Computed values

Q: What does PBE+D3(BJ) give for a two-dimensional (2D) nanosheet of Se8 Sn3 Zr1 [P-3m1] (number of layers: 1)?
A: The cleavage energy is 0.39 J/m2.